compound & symmetry & functional & remark & result \\
\hline
FeB-type HfSi & - & LDA (VWN) & - & electronic density of states near the Fermi level (within about 0.2 eV) 0.228 states/eV per atom \\
Ge₅Si & P3m1 & LDA & doubtful: it includes the strain energy of another functional's geometry & ΔHf 0.0 eV per atom \\